Calculated properties

When intermetallic NbRu6Al5 (space group Immm, orthorhombic) is calculated with r2SCAN meta-GGA, the Nb 4d PDOS per atom integrated over occupied states is 3.9, the barycentre of the filled part of the Nb 4d band referenced to the Fermi energy is -3.17 eV, the Ru 4d PDOS per atom integrated over occupied states is 7.5, the barycentre of the filled part of the Ru 4d band referenced to the Fermi energy is -2.20 eV, the Al 3p PDOS per atom integrated over occupied states is 2.0 and the barycentre of the filled part of the Al 3p band referenced to the Fermi energy is -3.53 eV.
We ran r2SCAN meta-GGA on Al2GeO4 (space group Ama2, orthorhombic) and found that its Al 3p PDOS per atom integrated over occupied states is 0.7, its Al 3p-band center vs. VBM (occupied states) is -4.10 eV, its Ge 4s PDOS per atom integrated over occupied states is 1.5, its Ge 4s-band center vs. VBM (occupied states) is -4.25 eV, its Ge 4p PDOS per atom integrated over occupied states is 1.2 and its Ge 4p-band center vs. VBM (occupied states) is -2.82 eV.
We ran r2SCAN meta-GGA on Ca3P6Si4 (space group P2_1/m, monoclinic) and found that its Si 3p PDOS per atom integrated over occupied states is 2.6, its P 3p PDOS per atom integrated over occupied states is 4.2 and its P 3p-band center vs. VBM (occupied states) is -2.94 eV.
When Fe3O24P6W (space group R3, rhombohedral) is calculated with r²SCAN+U, the Fe 3d PDOS per atom integrated over occupied states is 5.6, the barycentre of the filled part of the Fe 3d band referenced to the Fermi energy is -5.68 eV, the W 5d PDOS per atom integrated over occupied states is 3.0, the barycentre of the filled part of the W 5d band referenced to the Fermi energy is -5.58 eV, the P 3p PDOS per atom integrated over occupied states is 1.0 and the barycentre of the filled part of the P 3p band referenced to the Fermi energy is -5.09 eV.
When intermetallic NiPt2Ag (space group R3m, rhombohedral) is calculated with r2SCAN meta-GGA, the Ni 3d PDOS per atom integrated over occupied states is 8.6, the barycentre of the filled part of the Ni 3d band referenced to the Fermi energy is -2.42 eV, the Pt 5d PDOS per atom integrated over occupied states is 9.0, the barycentre of the filled part of the Pt 5d band referenced to the Fermi energy is -3.45 eV, the Ag 4d PDOS per atom integrated over occupied states is 9.8 and the barycentre of the filled part of the Ag 4d band referenced to the Fermi energy is -4.77 eV.
When Ag2MnO6P (space group C2/m, monoclinic) is calculated with r²SCAN+U, the Ag 4d PDOS per atom integrated over occupied states is 9.7, the barycentre of the filled part of the Ag 4d band referenced to the Fermi energy is -2.48 eV, the Mn 3d PDOS per atom integrated over occupied states is 4.8, the barycentre of the filled part of the Mn 3d band referenced to the Fermi energy is -4.48 eV, the P 3p PDOS per atom integrated over occupied states is 1.0 and the barycentre of the filled part of the P 3p band referenced to the Fermi energy is -6.47 eV.
When BSb3Zr5 (space group P6_3/mcm, hexagonal) is calculated with r2SCAN meta-GGA, the Sb 5p PDOS per atom integrated over occupied states is 3.5 and the barycentre of the filled part of the Sb 5p band referenced to the Fermi energy is -3.98 eV.
We ran r2SCAN meta-GGA on lanthanum rhodium boride (La2RhB10) (space group Pbam, orthorhombic) and found that its La 5d PDOS per atom integrated over occupied states is 1.7, its barycentre of the filled part of the La 5d band referenced to the Fermi energy is -4.18 eV, its La 4f PDOS per atom integrated over occupied states is 0.2, its barycentre of the filled part of the La 4f band referenced to the Fermi energy is -2.58 eV, its Rh 4d PDOS per atom integrated over occupied states is 7.9 and its barycentre of the filled part of the Rh 4d band referenced to the Fermi energy is -3.50 eV.
We ran r2SCAN meta-GGA on tungsten molybdenum manganese phosphide (WMoMn2P4) (space group P-6m2, hexagonal) and found that its W 5d PDOS per atom integrated over occupied states is 5.2, its barycentre of the filled part of the W 5d band referenced to the Fermi energy is -3.62 eV, its Mo 4d PDOS per atom integrated over occupied states is 5.4, its barycentre of the filled part of the Mo 4d band referenced to the Fermi energy is -3.33 eV, its Mn 3d PDOS per atom integrated over occupied states is 5.8 and its barycentre of the filled part of the Mn 3d band referenced to the Fermi energy is -2.80 eV.
When intermetallic FeRuIr (space group Imm2, orthorhombic) is calculated with r2SCAN meta-GGA, the Fe 3d PDOS per atom integrated over occupied states is 6.6, the barycentre of the filled part of the Fe 3d band referenced to the Fermi energy is -3.32 eV, the Ru 4d PDOS per atom integrated over occupied states is 7.3, the barycentre of the filled part of the Ru 4d band referenced to the Fermi energy is -3.21 eV, the Ir 5d PDOS per atom integrated over occupied states is 7.9 and the barycentre of the filled part of the Ir 5d band referenced to the Fermi energy is -3.85 eV.
We ran r²SCAN+rVV10 on sodium bismuth tin sulfide (NaBiSnS3) (space group P2_1/m, monoclinic) and found that its S 3p PDOS per atom integrated over occupied states is 4.8 and its S 3p-band center vs. VBM (occupied states) is -2.39 eV.
When PTe3Zr3 (space group P2_1/m, monoclinic) is calculated with r²SCAN+rVV10, the Zr 4d PDOS per atom integrated over occupied states is 3.1, the barycentre of the filled part of the Zr 4d band referenced to the Fermi energy is -3.01 eV, the P 3p PDOS per atom integrated over occupied states is 3.7, the barycentre of the filled part of the P 3p band referenced to the Fermi energy is -4.41 eV, the Te 5s PDOS per atom integrated over occupied states is 1.8 and the barycentre of the filled part of the Te 5s band referenced to the Fermi energy is -11.57 eV.
When intermetallic ZrNb2Mo (space group P4/mmm, tetragonal) is calculated with r2SCAN meta-GGA, the Zr 4d PDOS per atom integrated over occupied states is 3.1, the barycentre of the filled part of the Zr 4d band referenced to the Fermi energy is -1.48 eV, the Nb 4d PDOS per atom integrated over occupied states is 4.2, the barycentre of the filled part of the Nb 4d band referenced to the Fermi energy is -1.83 eV, the Mo 4d PDOS per atom integrated over occupied states is 5.3 and the barycentre of the filled part of the Mo 4d band referenced to the Fermi energy is -2.03 eV.
We ran r²SCAN+U+rVV10 on Ca5MnCl12 (space group C2/m) and found that its Mn 3d PDOS per atom integrated over occupied states is 5.2, its Mn 3d-band center vs. VBM (occupied states) is -2.52 eV, its Cl 3p PDOS per atom integrated over occupied states is 5.7 and its Cl 3p-band center vs. VBM (occupied states) is -1.93 eV.
When intermetallic Ni5RhPt4 (space group P4/mmm, tetragonal) is calculated with r2SCAN meta-GGA, the Ni 3d PDOS per atom integrated over occupied states is 8.7, the barycentre of the filled part of the Ni 3d band referenced to the Fermi energy is -2.12 eV, the Rh 4d PDOS per atom integrated over occupied states is 8.3, the barycentre of the filled part of the Rh 4d band referenced to the Fermi energy is -2.88 eV, the Pt 5d PDOS per atom integrated over occupied states is 9.0 and the barycentre of the filled part of the Pt 5d band referenced to the Fermi energy is -3.72 eV.
We ran r²SCAN+rVV10 on tantalum nickel telluride (TaNi2Te3) (space group P2_1/m, monoclinic) and found that its Te 5p PDOS per atom integrated over occupied states is 4.3 and its barycentre of the filled part of the Te 5p band referenced to the Fermi energy is -3.48 eV.
We ran r2SCAN meta-GGA on BaCdO6Se2 (space group Pnma, orthorhombic) and found that its Ba 5p PDOS per atom integrated over occupied states is 6.0, its Ba 5p-band center vs. VBM (occupied states) is -10.36 eV, its Cd 4d PDOS per atom integrated over occupied states is 9.9, its Cd 4d-band center vs. VBM (occupied states) is -6.63 eV, its Se 4p PDOS per atom integrated over occupied states is 2.2 and its Se 4p-band center vs. VBM (occupied states) is -4.77 eV.
When C12H12CuN10O6 (space group P-1, triclinic) is calculated with r²SCAN+rVV10, the Cu 3d PDOS per atom integrated over occupied states is 9.3, the Cu 3d-band center vs. VBM (occupied states) is -2.09 eV, the C 2p PDOS per atom integrated over occupied states is 2.8, the C 2p-band center vs. VBM (occupied states) is -5.24 eV, the O 2p PDOS per atom integrated over occupied states is 4.5 and the O 2p-band center vs. VBM (occupied states) is -3.53 eV.
We ran r2SCAN meta-GGA on intermetallic La2Ni3IrSn4 (space group P-4m2, tetragonal) and found that its Ir 5d PDOS per atom integrated over occupied states is 8.1, its barycentre of the filled part of the Ir 5d band referenced to the Fermi energy is -2.64 eV, its Sn 5s PDOS per atom integrated over occupied states is 1.4, its barycentre of the filled part of the Sn 5s band referenced to the Fermi energy is -7.83 eV, its Sn 5p PDOS per atom integrated over occupied states is 2.8 and its barycentre of the filled part of the Sn 5p band referenced to the Fermi energy is -3.06 eV.
We ran r2SCAN meta-GGA on lanthanum zinc germanide (La3Zn2Ge) (space group P-3m1, trigonal) and found that its La 5d PDOS per atom integrated over occupied states is 2.4, its barycentre of the filled part of the La 5d band referenced to the Fermi energy is -1.69 eV, its La 4f PDOS per atom integrated over occupied states is 0.2, its barycentre of the filled part of the La 4f band referenced to the Fermi energy is -1.02 eV, its Zn 3d PDOS per atom integrated over occupied states is 9.9 and its barycentre of the filled part of the Zn 3d band referenced to the Fermi energy is -7.16 eV.
When Li3As (lithium arsenide) (space group P6_3/mmc, hexagonal) is calculated with r2SCAN meta-GGA, the As 4s PDOS per atom integrated over occupied states is 1.7, the As 4s-band center vs. VBM (occupied states) is -9.79 eV, the As 4p PDOS per atom integrated over occupied states is 4.9 and the As 4p-band center vs. VBM (occupied states) is -1.67 eV.
When intermetallic CaYAuSn (space group F-43m, cubic) is calculated with r2SCAN meta-GGA, the Y 4d PDOS per atom integrated over occupied states is 2.1, the barycentre of the filled part of the Y 4d band referenced to the Fermi energy is -2.71 eV, the Au 5d PDOS per atom integrated over occupied states is 9.7, the barycentre of the filled part of the Au 5d band referenced to the Fermi energy is -4.82 eV, the Sn 5s PDOS per atom integrated over occupied states is 1.5 and the barycentre of the filled part of the Sn 5s band referenced to the Fermi energy is -7.70 eV.
We ran r2SCAN meta-GGA on intermetallic Fe2Al9 (space group P2_1/c, monoclinic) and found that its Fe 3d PDOS per atom integrated over occupied states is 7.2, its barycentre of the filled part of the Fe 3d band referenced to the Fermi energy is -1.68 eV, its Al 3p PDOS per atom integrated over occupied states is 2.1 and its barycentre of the filled part of the Al 3p band referenced to the Fermi energy is -3.98 eV.
When C8H8N6O3 (space group P-1) is calculated with r²SCAN+rVV10, the N 2p PDOS per atom integrated over occupied states is 3.1 and the N 2p-band center vs. VBM (occupied states) is -5.34 eV.